Simulation summary

TaH3Cp adsorbed on Si-terminated TaSi2(10-12) by rev-vdW-DF2 (remark: the surface itself rearranges) → longest Ta-H bond length within the adsorbate 2.02 Å